Simulation summary

Formula & Symmetry & Case & Method & Remark & E_f [eV] \\
\hline
monoclinic Cd1 Mg1 O3 Zn1 & Cm, monoclinic & neutral Cd vacancy (V(Cd)) (site 1 of 2), 36 atoms per supercell, pure elements as reference & r2SCAN meta-GGA & - & 5.49 \\
monoclinic Hf2 N5 Zr3 & C2/m, monoclinic & neutral H at an interstitial site (H(i)), 30 atoms per supercell, pure elements as reference & DFT (PBEsol) & - & 1.28 \\
rhombohedral In1 Sb1 Se2 Te1 & R3m, rhombohedral & neutral Se-on-Sb antisite (Se(Sb)), 35 atoms per supercell, pure elements as reference & PBE+D3(BJ) & doubtful & 1.44 \\
monoclinic O7 Sc1 Si2 Y1 & C2, monoclinic & neutral Si vacancy (V(Si)), 33 atoms per supercell, pure elements as reference & PET-OMat-S (machine-learned potential) & - & 14.75 \\
cubic Al & Fm-3m, cubic & neutral O at an interstitial site (O(i)), 27 atoms per supercell, pure elements as reference & DFT (PBE) & - & -3.43 \\
trigonal S5 Se1 Sn3 & P3m1, trigonal & neutral S vacancy (V(S)) (site 1 of 5), 36 atoms per supercell, pure elements as reference & SevenNet-l3i5+D3(BJ) (machine-learned potential) & - & 1.71 \\
TiMo2ReS8 & Pmm2 & neutral Ti-on-Mo antisite (site 1 of 2), 24-atom cell, from the pure elements & PBE+D3(BJ) & - & -2.25 \\
hexagonal La2O3 & - & neutral O vacancy (V(O)) (6-fold site), La-rich limit, 30-atom supercell & DFT (PBE) & doubtful: it includes the strain energy of another functional's geometry & 0.79 \\
tetragonal Cd2 S1 Se1 & P4/mmm, tetragonal & neutral Cd vacancy (V(Cd)) (next to 2 S and 4 Se), 32 atoms per supercell, pure elements as reference & PBE+D3 & doubtful: it includes the strain energy of another functional's geometry & 2.36 \\
tetragonal Mg1 Nb1 O6 Ta1 & P42nm, tetragonal & neutral Ta-on-Nb antisite (Ta(Nb)), 36 atoms per supercell, pure elements as reference & PW91 & doubtful: it includes the strain energy of another functional's geometry & -0.81 \\
fcc Rh & - & neutral Rh interstitial (Rh(i)), 27 atoms per supercell, pure elements as reference & MEAM (force field) & - & 12.78 \\
triclinic Al4 Mn1 Te8 Zn1 & P1, triclinic & neutral Al vacancy (V(Al)) (site 2 of 2), 28 atoms per supercell, pure elements as reference & DFT-LDA & doubtful: it includes the strain energy of another functional's geometry & 2.56 \\
NaLaOSe & R3m & neutral Cu interstitial, 28-atom cell, from the pure elements & DFT (PBEsol) & doubtful: it includes the strain energy of another functional's geometry & 2.12 \\
orthorhombic Ba1 O3 Ti1 & Cmm2, orthorhombic & neutral O vacancy (V(O)) (5-fold site), in-plane strain: +2.4% biaxial, plane: (110), cell size: 40 atoms, μ_i = μ_i(pure element) & r2SCAN meta-GGA & - & 5.96 \\
trigonal Mg2 Se3 Te3 Zn4 & P3m1, trigonal & neutral Mg vacancy (V(Mg)) (next to 3 Se and 1 Te), 36 atoms per supercell, pure elements as reference & PBE+D3 & doubtful: it includes the strain energy of another functional's geometry & 3.99 \\
trigonal Se1 Te5 Zn6 & P31m, trigonal & neutral Zn vacancy (V(Zn)) (site 3 of 3), 36 atoms per supercell, pure elements as reference & r2SCAN meta-GGA & doubtful & 2.55 \\
cubic MoO3 & - & neutral Cu at an interstitial site (Cu(i)), O-rich limit, 32-atom supercell & DFT (PBEsol) & - & 0.35 \\
tetragonal C1 N1 Zr2 & P4/nmm, tetragonal & neutral C interstitial (C(i)), 32 atoms per supercell, pure elements as reference & DFT-LDA & doubtful: it includes the strain energy of another functional's geometry & 4.06 \\
orthorhombic Bi1 Br2 Cl2 Li1 & Cmmm, orthorhombic & neutral Br-on-Cl antisite (Br(Cl)), 24 atoms per supercell, pure elements as reference & revPBE+D3(BJ) & - & 0.28 \\
tetragonal Cd1 Cu8 Mg3 & P-4m2, tetragonal & neutral Mg vacancy (V(Mg)) (next to 12 Cu and 4 Mg), 24 atoms per supercell, pure elements as reference & PET-OMAD-S (machine-learned potential) & - & 1.75 \\
hexagonal Ga1 In3 N4 & P63mc, hexagonal & neutral O at an interstitial site (O(i)), 32 atoms per supercell, pure elements as reference & DFT-LDA & - & 0.65 \\
orthorhombic As1 Ga6 P5 & Pmm2, orthorhombic & neutral As-on-P antisite (As(P)) (site 3 of 3), 24 atoms per supercell, pure elements as reference & MS2 & doubtful: it includes the strain energy of another functional's geometry & 0.14 \\
cuprite (Cu2O) & - & neutral Cu vacancy (V(Cu)), Cu-rich limit, 24-atom supercell & revPBE+D3(BJ) & doubtful: it includes the strain energy of another functional's geometry & 0.39 \\
rhombohedral Al1 As1 Ga1 N1 & R3m, rhombohedral & neutral Ga vacancy (V(Ga)), 28 atoms per supercell, pure elements as reference & r2SCAN meta-GGA & doubtful: it includes the strain energy of another functional's geometry & 1.40 \\